First-principles data

Formula  Case  Functional  Remark  Result
clean (100) surface of TiN  reaction Hf(MeCp)2Me2 → C14H19Hf* + H* (by C-H scission, on the surface's metal atoms; Hf(MeCp)2Me2 = dimethylbis(methylcyclopentadienyl)hafnium), at a gas pressure of 10 Pa, in a 1.78 nm² simulation cell  transition-state theory on optB88-vdW//r2SCAN+rVV10  r2SCAN+rVV10 missed its lab check on sticking probabilities; other bonds change too  decadic logarithm of the reverse reaction rate constant, k in s⁻¹, at 250 °C 2.8
clean (0001) facet of Ru  reaction Al(iBu)3 → Al(iBu)2* + iBu* (Al(iBu)3 = triisobutylaluminium) at a full inhibitor layer of (dimethylamino)trimethylsilane (bound by SiMe3(NMe2) → SiC5H14N* + ½ H2; 1.9 per nm²), less one molecule per cell,, at a gas pressure of 10 Pa, in a 1.57 nm² simulation cell  transition-state theory on rev-vdW-DF2//r2SCAN+rVV10  not checked against measurements; from a constrained structure, not a true saddle; with estimated vibrations  decadic logarithm of the reverse reaction rate constant, k in s⁻¹, at 250 °C 8.7; log10 of the reaction probability per surface collision at 250 °C 0.0
clean (111) facet of Cu  reaction Ru(tmm)(CO)3 → Ru(tmm)(CO)2* + CO* (Ru(tmm)(CO)3 = tricarbonyl(trimethylenemethane)ruthenium) at a full inhibitor layer of trichloro(propyl)silane (bound by Si(nPr)Cl3 → SiC3H7Cl2* + Cl*; 2.0 per nm²), less one molecule per cell,, at a gas pressure of 10 Pa, in a 1.48 nm² simulation cell  transition-state theory on rev-vdW-DF2//r2SCAN+rVV10  not checked against measurements; a higher saddle may lie on the way; the inhibitors move aside, over an unknown barrier; with estimated vibrations  decadic logarithm of the reverse reaction rate constant, k in s⁻¹, at 250 °C 4.8; log10 of the gross forward rate per site in s⁻¹ at 250 °C, not corrected for the reverse reaction 0.2
bare W(110)  reaction MoCl5 → MoCl4* + Cl* at a full inhibitor layer of aniline (bound by aniline → C6H6N* + ½ H2; 2.7 per nm²), 1.48 nm² cell, gas at 10 Pa  transition-state theory on r2SCAN+rVV10  not checked against measurements; from a constrained structure, not a true saddle; other bonds change too; the inhibitors move aside, over an unknown barrier; with estimated vibrations  decadic logarithm of the reverse reaction rate constant, k in s⁻¹, at 400 °C 12.3
bare Mo(110)  reaction C11H19O2* + H2 → Hthd + H* at a full inhibitor layer of 2,2,6,6-tetramethyl-3,5-heptanedione (enol) (bound by Hthd → C11H19O2* + ½ H2; 1.3 per nm²), 1.54 nm² cell, gas at 10 Pa  transition-state theory on optB88-vdW//r2SCAN+rVV10  r2SCAN+rVV10 missed its lab check on layers' densities and losses; a higher saddle may lie on the way  decadic logarithm of the reverse reaction rate constant, k in s⁻¹, at 250 °C 9.4; log10 of the reaction probability per surface collision at 250 °C -25.1
non-crystalline HfO2 with 6.7 surface OH groups per square nanometer  reaction Hf(NMe2)4 → HfC8H24N4(H)* (in which the surface's O-H bond parts, with what it took from the surface in brackets; Hf(NMe2)4 = tetrakis(dimethylamido)hafnium) at a full inhibitor layer of p-toluidine (bound by toluidine + OH* → C7H8N* + H2O; 4.2 per nm²), at a gas pressure of 10 Pa, in a 1.19 nm² simulation cell  transition-state theory on ωB97M-V//r2SCAN+rVV10  not checked against measurements; a higher saddle may lie on the way; a product has no bond to the surface, and might desorb; one patch of a glass that a learned potential made; other bonds change too; with estimated vibrations  decadic logarithm of the reverse reaction rate constant, k in s⁻¹, at 250 °C -0.6
amorphous TiO2 with 4.1 OH per nm²  reaction Mo(C6H6)2 → Mo(C6H6)* + C6H6, 1.46 nm² cell, gas at 10 Pa  transition-state theory on r2SCAN+rVV10  this method missed its lab check on sticking probabilities; a lower path may exist; a spin crossing wasn't calculated; one patch of a glass that a learned potential made; the saddle covers only part of the step; the saddle may be that of another motion  decadic logarithm of the reverse reaction rate constant, k in s⁻¹, at 250 °C 9.6